Computed values

subsurface N migration toward the (100) surface of W, nitrogen at 1.2 atoms per nm², moving from its lowest energy minimum at depths of 2.15 to 4.3 Å to its lowest at depths up to 2.15 Å; rev-vdW-DF2 + harmonic transition-state theory (remark: this method missed its lab check); common logarithm of the first-order rate constant (s⁻¹) at 200 °C 4.8; common logarithm of the first-order rate constant (s⁻¹) at 300 °C 6.3; common logarithm of the first-order rate constant (s⁻¹) at 400 °C 7.3
gaseous B(allyl)Me2, name: (allyl)dimethylborane; G0W0@ωB97X-D3(BJ)//ωB97X-D3(BJ); vertical ionization energy from occupied level 7 (counted from the HOMO, degenerate levels as one) 14.3 eV; vertical ionization energy from occupied level 8 (counted from the HOMO, degenerate levels as one) 14.7 eV; vertical ionization energy from occupied level 9 (counted from the HOMO, degenerate levels as one) 14.8 eV; vertical ionization energy from occupied level 10 (counted from the HOMO, degenerate levels as one) 15.2 eV; vertical ionization energy from occupied level 11 (counted from the HOMO, degenerate levels as one) 16.0 eV; vertical ionization energy from occupied level 12 (counted from the HOMO, degenerate levels as one) 18.5 eV
HfSiO4 (space group I41/amd), La on Hf's site next to P on Si's site, charge -1, spin 1/2, about C1 symmetry, nucleus: P with 4 O at 1.58 to 1.68 Å, part of the defect and with the most spin; PBEsol on HSE06 geometries (remark: this charge is never the stable one; the isotropic part lacks core polarization; in a test radical the isotropic part was over 25% off the all-electron value); ³¹P isotropic hyperfine interaction a_iso 2602 MHz; b(³¹P) (A∥ = a + 2b) 118 MHz
tetragonal strontium titanate, osmium replacing titanium (Os_Ti), charge +2, spin 1, about C1 symmetry, nucleus: Ti with 6 O at 1.88 to 2.01 Å, 3.94 Å from the atom with the most spin; DD-PBE0 on HSE06 geometries (remark: hardly checked against measurements for such a metal; some of the distortion may be the host's own); ⁴⁷Ti isotropic hyperfine coupling constant 0.82 MHz; ⁴⁷Ti anisotropic hyperfine coupling b (A∥ = a + 2b) -0.05 MHz
m-hafnium oxide, scandium replacing hafnium paired with silicon replacing hafnium (Sc_Hf–Si_Hf), charge -2, C1 symmetry, local vibrational mode: the 2nd highest of 2, mainly a stretch of O-Si; DFT (r2SCAN) (remark: its lab check passed, but had no case like this; may lie within the host's longitudinal optical band); Δω_harm (²⁸Si→³⁰Si at defect Si) -5.2 cm⁻¹
HfZrO4 (space group Pc), Ta on Hf's site next to a vacancy of O, polar orthorhombic phase, Hf and Zr in alternate (001) planes, charge 0, spin 1/2, on the O site with 2 Hf and 2 Zr at a mean 2.19 Å, about C1 symmetry, nucleus: Hf with 7 O at 2.04 to 2.25 Å, 3.51 Å from the atom with the most spin; DD-PBE0 on HSE06 geometries (remark: hardly checked against measurements for such a metal; the isotropic part lacks core polarization); ¹⁷⁷Hf isotropic hyperfine parameter a_iso 16.5 MHz; dipolar ¹⁷⁷Hf hyperfine coupling constant T (A∥ = a_iso + 2T) 0.57 MHz
zinc-blende GaP (space group F-43m), Cd on Ga's site next to O on P's site, charge -2, Cs symmetry, local vibrational mode: the only one; DFT (r2SCAN); mode frequency (harmonic) 651 cm⁻¹; ω_harm (64-site cell, 1 k-point) 632 cm⁻¹; harmonic vibrational frequency with ¹⁸O substituted for ¹⁶O at the defect O atom 618 cm⁻¹
rearranged OH-bearing amorphous Ta2O5 surface at an adsorbed HCl coverage of 0.8 nm⁻², 1.27 nm² surface cell; r²SCAN+rVV10 (remark: one patch of a glass that a learned potential made; the starting surface has a lower form); HOMO level of the slab's upper half relative to vacuum -6.92 eV; E_CBM − E_vac for the slab's top half -3.40 eV